r2SCAN+rVV10 run on T-phase (P42/nmc) ZrO2 (001) film with 6 layers of metal ions and vacuum on both sides, indices based on a 3.6 × 3.6 × 5.2 Å unit cell, F substituted for 1 O per 26 Å² on each face, 2 F per O removed (remark: not checked against measurements; the film left that phase as it relaxed, and what it became depends on the search; the k-mesh can miss a band edge) finished: IP (average of both sides) = 8.30 eV, average electron affinity (EA) of the top and bottom surfaces = 3.72 eV, computed E_gap (counting any surface states) = 4.58 eV